Task: estimate the r2SCAN with HSE06 band edges result for substitutional N on the Te site in Cu₃VTe₃S [R3m].
Answer: (0/-) thermodynamic transition level above the valence band edge 0.06 eV and (0/-) thermodynamic transition level below the conduction band edge 0.99 eV

Task: estimate the HSE06 hybrid DFT result for Zn vacancy in ZnSiSb2 [I-42d].
Answer: (0/-) thermodynamic transition level above the valence band edge 0.01 eV, (0/-) thermodynamic transition level below the conduction band edge 1.16 eV, (-/2-) thermodynamic transition level above the valence band edge 0.06 eV and (-/2-) thermodynamic transition level below the conduction band edge 1.12 eV

Task: estimate the HSE06 hybrid DFT result for interstitial Mo in Pr₂MoB₂O₉ [P-1] (remark: 4f levels left out).
Answer: (6+/5+) thermodynamic transition level above the valence band edge 0.67 eV, (6+/5+) thermodynamic transition level below the conduction band edge 4.06 eV, (3+/2+) thermodynamic transition level above the valence band edge 2.30 eV, (3+/2+) thermodynamic transition level below the conduction band edge 2.43 eV, (2+/+) thermodynamic transition level above the valence band edge 2.69 eV and (2+/+) thermodynamic transition level below the conduction band edge 2.04 eV

Q: What does HSE06 hybrid DFT give for substitutional Ga on the Sn site in AlSnSbO₆ [P-31c] (remark: further charges may be stable)?
A: The (0/-) thermodynamic transition level above the valence band edge is 0.94 eV and the (0/-) thermodynamic transition level below the conduction band edge is 2.62 eV.

Task: estimate the PBE0 result for O vacancy in bixbyite In2O3 [Ia-3].
Answer: (2+/+) thermodynamic transition level above the valence band edge 2.93 eV

Q: What does DD-RSH-CAM give for Ge vacancy in Ca2Mg2GeSi [P4mm] (remark: further charges may be stable)?
A: The (2+/+) thermodynamic transition level above the valence band edge is 0.34 eV, the (2+/+) thermodynamic transition level below the conduction band edge is 0.04 eV, the (+/0) thermodynamic transition level above the valence band edge is 0.38 eV and the (+/0) thermodynamic transition level below the conduction band edge is 0.01 eV.

Task: estimate the r2SCAN with HSE06 band edges result for Mg on Ga's site in Ag2Ga2TeS3 [C2].
Answer: (0/-) thermodynamic transition level above the valence band edge 0.10 eV and (0/-) thermodynamic transition level below the conduction band edge 1.82 eV

Task: estimate the HSE06 hybrid DFT result for interstitial Pt in PtS [P42/mmc] (remark: further charges may be stable).
Answer: (3+/2+) thermodynamic transition level above the valence band edge 0.17 eV, (3+/2+) thermodynamic transition level below the conduction band edge 1.49 eV, (2+/+) thermodynamic transition level above the valence band edge 0.27 eV, (2+/+) thermodynamic transition level below the conduction band edge 1.39 eV, (+/0) thermodynamic transition level above the valence band edge 1.03 eV and (+/0) thermodynamic transition level below the conduction band edge 0.62 eV